Computed values

## amorphous-phase InGaZnO$_{4}$, O atom (bonded to 3 In and 1 Zn; 3.41 Å from the defect) at interstitial H (charge -1; as a hydroxyl; nearest metals Zn at 2.6 Å, Zn at 2.7 Å, In at 2.7 Å, Ga at 3.1 Å and Ga at 3.3 Å)
LAK on r2SCAN geometries results
remark: such values missed their lab check; a learned potential made the glass; metals trap two of the electrons, and in HSE06 such forms are almost never as stable as charge +1; includes a lasting rearrangement of the glass
¹⁷O C_Q: 0.76 MHz